Computed values

According to HSE06+D3, α-nitrogen (N) (at 8 GPa) has a unit cell dimension a of 4.735 angstrom, a volumetric mass density of 1.753 g cm⁻³, a mean nearest-neighbour distance of 1.099 angstrom, a minimum distance from N to its nearest neighbors of 1.099 angstrom, a longest center-to-vertex distance in the N coordination polyhedron of 1.099 angstrom and a volumetric change of -37.77 %. Experimentally, N (α, Pa-3) at ambient pressure has a = 5.661 Å (below -237.6 C). Experimentally, N2 (solid, Pa-3) at ambient pressure has a density of 1.03 g/cm³ (corrected to 0 K).
According to optB88-vdW, Co4PtAl5 (P4/mmm) (+1.6% equibiaxial strain in (001), other strain components zero) has an electronic DOS in a window of about ±0.2 eV centered on the Fermi energy of 0.432 states/eV per atom.
According to DFT-HSE06, YBiO2Te (P21/m) (lattice parameters set to LaBiO2Te values) has a theoretical electronic band gap of 1.95 eV.
According to optB88-vdW, VNi3Se4 (P-42m) (-1% biaxial strain in the (001) plane) has an electronic DOS in a window of about ±0.2 eV centered on the Fermi energy of 1.053 states/eV per atom.
According to DFT-PBEsol, Hf2TiIrO8 (C2/m) ((001) biaxial strain, ε = -4.5%) has an electronic DOS in a window of about ±0.4 eV centered on the Fermi energy of 0.411 states/eV per atom, a spin polarization near the Fermi level of -28.54 %, a largest local magnetic moment (spin contribution) of 0.552 μ_B, a total energy per atom referenced to zero strain of 39.75 meV per atom and an average in-plane stress (σxx + σyy)/2 (tensile > 0) of -11.82 GPa.
According to DFT-PBEsol, Li3BiSe4 (I-42m) (remark: doubtful) has an electron effective mass m* of 0.64 m₀.
According to HSE06+D3, C10H6Al2F4N4 (C2/m) has a theoretical lowest direct band-gap energy E_dir of 4.913 eV.
According to G0W0+BSE, hafnium silicate (F-43m) (uniaxial [110] strain of -2.4%) has a lowest direct exciton binding energy of 1.245 eV and a n_BSE(589 nm) of 1.583.
At the r²SCAN-L level, Zr4In2AlGa (Cmmm) (+2% equibiaxial strain in (001), other strain components zero) shows an electronic DOS in a window of about ±0.4 eV centered on the Fermi energy of 0.677 states/eV per atom.
According to rVV10, C6H6N4O2 (P-1) (remark: doubtful) has an electron effective mass m* of 2.76 m₀.
At the HISS level, MnNiSi (P63/mmc) (at 6 GPa) shows an electronic DOS in a window of about ±0.2 eV centered on the Fermi energy of 0.218 states/eV per atom, a spin polarization near the Fermi level of -15.20 % and a largest local magnetic moment (spin contribution) of 4.105 μ_B.
At the rev-vdW-DF2 level, CdPb2ZnO4 (Imm2) shows a ΔEf of -1.09 eV/atom.